DFT results

With DFT-r2SCAN, we obtain for an O atom (bonded to 3 In and 1 Ga; 2.53 Å from the defect) at an O vacancy holding one H (charge -1; as H on metal; the missing O was bonded to 2 Ga and 1 Zn; nearest metals Zn at 1.4 Å, Ga at 1.4 Å, Ga at 2.0 Å, Zn at 3.4 Å and Zn at 3.7 Å) in a-InGaZnO4 (cooling rate 3 K/ps) (remark: not checked against measurements; a learned potential made the glass; it may ionize in a larger cell; metals trap two of the electrons, and in HSE06 such forms are almost never as stable as charge +1; without the cell's charged background, about 0.2 eV higher per unit of positive charge; with the core hole its sign may differ) a ΔEB(O 1s, initial state) with respect to the pristine-film O average of 0.21 eV and a change in the atom's initial-state O 1s binding energy on introducing the defect of -0.07 eV.